First-principles data

r2SCAN+rVV10 gives tetragonal Ni$_{6}$SiTe$_{2}$ (I4mm, #107) (remark: the magnetic order is undecided) a maximum magnetic moment on an individual atom of 0.12 μ_B, a saturation magnetisation μ_0M_s of 0.03 T, a magnitude of the spin polarization at the Fermi level of 5 % and an energetic preference for ferromagnetism over the lowest-lying alternative ordering of 1 meV per magnetic atom.

r2SCAN+U predicts that monoclinic KNi$_{2}$O$_{4}$ (P2$_{1}$/m, #11) (remark: the magnetic order is undecided) has a maximum magnetic moment on an individual atom of 0.94 μ_B, a saturation magnetisation μ_0M_s of 0.13 T and an energetic preference for ferromagnetism over the lowest-lying alternative ordering of 0.0 meV per magnetic atom.

r²SCAN gives Ni9RuCu2 (P-3m1) a maximum magnetic moment on an individual atom of 1.29 μ_B, a saturation magnetisation μ_0M_s of 0.64 T, a magnitude of the spin polarization at the Fermi level of 46 % and an energetic preference for ferromagnetism over the lowest-lying alternative ordering of 28 meV per magnetic atom.

r²SCAN gives monoclinic MnNi$_{2}$ (C2/m, #12) a maximum magnetic moment on an individual atom of 3.56 μ_B, a saturation magnetisation μ_0M_s of 0.98 T, a magnitude of the spin polarization at the Fermi level of 30 % and an energetic preference for ferromagnetism over the lowest-lying alternative ordering of -17 meV per magnetic atom.

r²SCAN predicts that BaLaZr3Ru2SnS (P4/nmm) (remark: the magnetic order is undecided) has a maximum magnetic moment on an individual atom of 0.27 μ_B, a saturation magnetisation μ_0M_s of 0.00 T, a magnitude of the spin polarization at the Fermi level of 0.00 % and an energetic preference for ferromagnetism over the lowest-lying alternative ordering of -3 meV per magnetic atom.

r2SCAN+rVV10 gives orthorhombic KBa$_{2}$Si (Cmcm, #63) (remark: the magnetic order is undecided) a maximum magnetic moment on an individual atom of 0.10 μ_B, a saturation magnetisation μ_0M_s of 0.04 T and a magnitude of the spin polarization at the Fermi level of 3 %.

r²SCAN gives cubic ScCo$_{3}$C (Pm$\bar{3}$m, #221) a maximum magnetic moment on an individual atom of 1.24 μ_B, a saturation magnetisation μ_0M_s of 0.66 T, a magnitude of the spin polarization at the Fermi level of 28 % and an energetic preference for ferromagnetism over the lowest-lying alternative ordering of 20 meV per magnetic atom.

r²SCAN gives Ba3LaRu2Ta2O12 (P-4m2) a maximum magnetic moment on an individual atom of 0.32 μ_B, a saturation magnetisation μ_0M_s of 0.04 T, a magnitude of the spin polarization at the Fermi level of 100 % and an energetic preference for ferromagnetism over the lowest-lying alternative ordering of 21.5 meV per magnetic atom.